Computed values

compound, symmetry, method, average distance from the In site to its 10 nearest neighbors [Å]
monoclinic InAuCa6, "C2/m, No. 12", PBE, 3.507